First-principles data

Task: estimate the PW91 result for the (110) surface of LiBO2 [I-42d] (6.0 Å film).
Answer: E_vac − E_VBM 6.5 eV